formula	system	functional	remark	C 1s XPS peak position on a binding-energy scale zeroed at the adsorbate-free surface's vacuum level and calibrated with one measured line [eV]
amorphous SiO2 with 4.1 OH per nm²	C atom (in C11H24N3Zr; bonded to 3 H and N; C-N 1.44 Å; one of 2 alike) of reacted ZrCp(NMe2)3 (turned into C11H24N3Zr (with H from the slab, on O)), coverage 0.69 per nm²	HSE06 ΔSCF on r2SCAN+rVV10 geometries	its lab check passed, but had no case like this; one small patch, and a learned potential made the glass; the surface is metastable, as it has a lower form; other products may be lower	290.40